[rev-vdW-DF2] reaction Ir(C2H4)2(Cp)* + O* → Ir(C2H4)2* + cyclo[CH(O)CHCHCHCH]* on Ir(211) (remark: this method missed its lab check; an adsorbate's ring lies on the surface, and has nearly left its metal; the barrier may be far too high, as the path may not begin at the reactant's lowest pose; only an estimate, as no saddle converged): activation barrier from the separately adsorbed reactants = 2.43 eV
[RPBE//rev-vdW-DF2] reaction Ru(chd)(CO)3* + O* → Ru(cyclo[CH2CHCHCHCHCH])(CO)3* + OH* on Ru(10-15) precovered with 5.9 O per nm², 1.69 nm² cell, chd: 1,3-cyclohexadiene (remark: a ligand is bound by another atom than usual; the layer rearranges into a higher form than its reference, and a lower one may exist; an adsorbed state may be short-lived; the search may have missed a lower arrangement of the layer): activation barrier from the separately adsorbed reactants = 1.53 eV